DFT results

| crystal | symmetry | system | theory | remark | result |
|---|---|---|---|---|---|
| hafnon (HfSiO4) | - | hafnium vacancy (V_Hf), charge +2, spin 1, about C2 symmetry, nucleus: Si with 4 O at 1.62 to 1.63 Å, 3.38 Å from the atom with the most spin | HSE06 | the state is in doubt | net spin on the atom (in its Voronoi cell) -0.001 electrons; net p spin on the atom (in its PAW sphere) -0.001 electrons; net d spin on the atom (in its PAW sphere) 0.001 electrons |
| wurtzite BeO | P63mc | boron atom occupying a beryllium lattice site (B_Be), BTE-RTA, T = 300 K, off-centre B with q = -1, n_def = 1 × 10^20 cm^-3, phonon–electron scattering omitted | r2SCAN + T-matrix and Boltzmann transport | this method missed its lab check on dopants that give free carriers; the defect's scattering is probably a little low | phonon frequency (below which 50% of the heat is carried) 9.0 THz; phonon mean free path (below which 50% of the heat is carried) 31 nm |
| amorphous InGaZnO4 quenched at 270 K/ps | - | metal with a share of the trapped electrons at an O vacancy (charge 0) | LAK ΔSCF on r2SCAN geometries | not checked against measurements; a learned potential made the glass; some sites may ionize in a larger cell; some sites aren't minima in HSE06; some sites include a lasting rearrangement of the glass | core-level Ga 2p binding-energy shift (relative to its element's mean in the defect-free film, mean over 20 sites where that is Ga) -0.46 eV; core-level Ga 2p binding-energy shift (relative to its element's mean in the defect-free film, lowest of 20 sites where that is Ga) -0.92 eV; core-level Ga 2p binding-energy shift (relative to its element's mean in the defect-free film, highest of 20 sites where that is Ga) 0.07 eV; scatter (1σ) of the core-level Ga 2p binding-energy shift (over 20 sites where that is Ga) 0.27 eV; core-level Ga 2p binding-energy shift (relative to its element's mean in the defect-free film, mean over the 16 sites where it's bonded to 3 O) -0.51 eV; core-level Ga 2p binding-energy shift (relative to its element's mean in the defect-free film, mean over the 4 sites where it's bonded to 4 O) -0.24 eV |
| lone Rh atom on a free-standing 1H-MoS2 sheet, one layer thick, with Re substituting for one Mo | - | - | RPBE on r2SCAN+rVV10 geometries | the same calculation in r2SCAN+rVV10 missed its lab check | binding energy (at its deepest site, against the free atom, positive if bound) 3.54 eV; energy relative to the free atom (at the transition state for passing through) 0.99 eV; energy relative to an adatom on the pristine sheet (at its deepest site) -1.18 eV; energy relative to an adatom on the pristine sheet (at the transition state for passing through) 3.34 eV |
| the reaction Sc(CH3C(CH2)CH3)Cp2* → ScCp2* + CH3C(CH2)CH3* on Al/Sc-terminated Al3Sc(111) | - | - | optB88-vdW//rev-vdW-DF2 | the same calculation in rev-vdW-DF2 missed its lab check; the path may rise further; only an estimate, as no saddle converged | activation barrier from the adsorbed reactant 0.04 eV |
| free-standing 1T-ZrS2 ML with OH in place of one S atom | - | - | rev-vdW-DF2 | depends on the cell's size; a lower bound, as the guest's own compounds aren't counted; not checked against measurements | formation energy when neutral (Zr-rich, with O from O2 gas and H from H2 gas) -4.33 eV; formation energy when neutral (S-rich, with O from O2 gas and H from H2 gas) -1.98 eV |
| molybdenum silicide (MoSi2) | I4/mmm | freestanding 0.68 nm thick membrane with (110) surface orientation, made, 3 atomic layers thick, top surface covered by an ordered hydrogen overlayer at 5.6 atoms nm⁻², T = 300 K, current ∥ [1-1-1] | RPBE on rescaled r2SCAN geometries | not checked against measurements | ballistic conductance per width (Fermi level shifted by -0.2 eV) 6.69 G₀/nm; ballistic conductance per width (Fermi level shifted by -0.1 eV) 4.31 G₀/nm; ballistic conductance per width (Fermi level shifted by +0.1 eV) 3.89 G₀/nm; ballistic conductance per width (Fermi level shifted by +0.2 eV) 4.58 G₀/nm |
| bare C54-TiSi2(001) | - | Ge atom (bonded to 4 H, and to 2 Si and 2 Ti of the surface) of intact adsorbed GeH4, coverage 0.64 per nm² | PBEsol ΔSCF on r2SCAN+rVV10 geometries | not checked against measurements; the thin slab distorts; the surface is metastable, as it has a lower form; partly dissociated, with a bond stretched by over 18%; a 3p hole stands in for the 3d one; at best metastable, as a reacted form is lower | core-level Ge 3d5/2 binding-energy shift (relative to Ge bonded to 4 H in gaseous GeH4, after adding the adsorbate-free surface's work function) -3.10 eV |
| gaseous SbBr3 | - | name: antimony tribromide | PBE0-D3(BJ)//ωB97X-D3(BJ) | not checked against measurements | vertical ionization energy 9.78 eV; adiabatic ionization energy 9.59 eV; vertical electron affinity 0.73 eV; adiabatic electron affinity 2.05 eV; anion vertical detachment energy 3.58 eV |
| the gas-phase dissociative ionization e⁻ + HfF2(OH) → HfF(OH) + F⁺ + 2 e⁻ | - | - | CCSD(T)//ωB97X-D3(BJ) | not checked against measurements | thermochemical threshold energy at 0 K 23.86 eV |
| aqueous-phase scission of the silicon–oxygen bond in Si(OSiH3)2F-OSiH3 (a molecular model for SiO2) by the HF2⁻ ion | - | 3 extra explicit H2O, [etchant] = 1 M, associative pathway | ωB97M-V/C-PCM//B3LYP-D4 | this method missed its lab check | Gibbs energy of the reactant complex relative to the separated reactants (25 °C) 34.0 kJ/mol; Gibbs energy of the first transition state relative to the separated reactants (Si-F forms, 25 °C) 39.2 kJ/mol; Gibbs energy of the first intermediate relative to the separated reactants (adduct, 25 °C) 15.5 kJ/mol; Gibbs energy of the second transition state relative to the separated reactants (Si-F forms and 3 H transfers, 25 °C) 57.0 kJ/mol; Gibbs energy of the second intermediate relative to the separated reactants (adduct, 25 °C) 22.4 kJ/mol; Gibbs energy of the third transition state relative to the separated reactants (Si-O breaks, 25 °C) 28.4 kJ/mol |
| Sc-doped wurtzite GaN with Sc on 50% of cation sites | - | (0001) film, 0% biaxial strain, one Ga24Sc24N48 SQS | r2SCAN | the same calculation in r2SCAN+rVV10 missed its lab check | optical permittivity perpendicular to c 5.86; optical permittivity along c 6.10 |
| free-standing (011) slab of polar orthorhombic (Pca21) Hf0.5Zr0.5O2 with 8 cation layers | - | polar axis c, Hf and Zr in alternate planes, with 1 × (O replaced by N on the positive face and H⁺ added on the negative face) per 37 Å² cell | r2SCAN+rVV10 | not checked against measurements | surface energy (mean of both faces, relative to the crystal and free NH3 and H2O at 0 K) 2.12 J/m²; energy relative to the bulk monoclinic (P21/c) phase and free NH3 and H2O at 0 K 659.7 meV per cation; energy of the crystal that it was cut from relative to the bulk monoclinic (P21/c) phase 38.7 meV per cation |
| electron ionization of gaseous LuH with loss of a neutral hydrogen atom to leave Lu⁺ + 2e⁻ | - | - | ωB97M-V//ωB97X-D3(BJ) | not checked against measurements | thermochemical threshold energy at 0 K 8.42 eV |
| amorphous SiO2 with 4.1 F per nm² | - | C atom (in C4H8O; bonded to H, O and C, and to O of the surface) of reacted butanal (inserted into a surface Si-O bond), coverage 0.69 per nm² | PBEsol ΔSCF on r2SCAN+rVV10 geometries | its lab check passed, but had no case like this; one small patch, and a learned potential made the glass; the surface is metastable, as it has a lower form; other products may be lower | core-level C 1s binding energy (from the vacuum level of the adsorbate-free surface, calibrated to one measured line) 294.10 eV |
| bimolecular gas-phase exchange IrF6 + TiCl4 → IrClF5 + TiCl3F | - | - | transition-state theory with Eckart tunneling on r2SCAN-D4//ωB97X-D3(BJ) | not checked against measurements; strong spin-orbit coupling is left out | log10 of the rate constant in cm³ molecule⁻¹ s⁻¹ (100 °C, high-pressure limit) -31.7; log10 of the rate constant in cm³ molecule⁻¹ s⁻¹ (200 °C, high-pressure limit) -27.8; log10 of the rate constant in cm³ molecule⁻¹ s⁻¹ (300 °C, high-pressure limit) -25.3; log10 of the rate constant in cm³ molecule⁻¹ s⁻¹ (400 °C, high-pressure limit) -23.5 |